Calculated properties

Calculations on magnesium silver chloride (MgAgCl$_{3}$) in P-31m with HSE06 (remark: doubtful: it relaxed to a cell whose proportions differ from the given one's by over 8%) yield a ΔH$_{f}$ of -1.41 eV per atom. With rev-vdW-DF2, we obtain for C$_{2}$ClNO in P-1 an effective mass of electrons of 3.51 m0. Calculations on K2ScRuO6 in Fm-3m with r2SCAN yield a bulk modulus K of 145 GPa. With GFN1-xTB (tight binding), we obtain for 1T-NbSe$_{2}$ in P-3m1 (ε = +2.4% along [1-100], all other strain components zero) an average DOS within approximately ±0.2 eV of the Fermi level of 1.252 states/eV per atom, a ⟨v$_{F}$⟩ of 1.928 10⁵ m/s, an elastic strain energy of 3.163 meV per atom and a uniaxial stress (+ tensile, − compressive) of 2.127 GPa. Calculations on Bi$_{3}$SbV$_{4}$O$_{16}$ in P2 ((100) biaxial strain, ε = +0.8%) with PBEsol yield an average volume per atom of 13.2 Å3/atom. Calculations on AtBr$_{2}$Cl in Cmc2$_{1}$ with r2SCAN+D3(BJ) yield a hole conductivity effective mass (directional harmonic mean) of 1.440 m0. With WC, we obtain for NaMgAsO$_{4}$ in I-4 (remark: doubtful) a hole conductivity effective mass (directional harmonic mean) of 6.764 m0. Calculations on alpha-B (-1.6% [11-20] uniaxial strain) with TASK yield an effective mass of electrons of 0.53 m0. In the lab, unstrained B (β-rhombohedral, R-3m) shows an electron mass of 4.5 m_e. Calculations on Ga$_{7}$P$_{2}$Bi$_{4}$Sb in R3m with LDA yield an average volume per atom of 27.4 Å3/atom. With LDA, we obtain for Mg4NiPtS8 in C2/m (+0.8% uniaxial strain along [100]) (remark: doubtful: the average over energy may be far from the value at the Fermi level itself, and can even change the other way) an average DOS within approximately ±0.4 eV of the Fermi level of 0.385 states/eV per atom. With HSE06, we obtain for B2 SrS (external pressure of 1.5 GPa) an a-axis lattice constant of 3.614 Å, a density of 4.210 g/cm^3, a mean NN distance of 3.130 Å, a shortest Sr–neighbor distance in the first coordination shell of 3.130 Å, a longest Sr–X distance (X = first-shell neighbor) of 3.130 Å and a relative change in volume ΔV/V$_{0}$ of -2.526 %. In the lab, SrS (cubic, Fm-3m) at ambient pressure shows a density of 3.7 g/cm³ (288 K). Calculations on aluminum strontium niobium oxide (AlSr$_{2}$NbO$_{6}$) in P4/mmm with MACE-MPA-0 (machine-learned potential) yield a frequency of the lowest Γ-point optical mode (negative values denote imaginary frequencies) of 55.86 cm-1.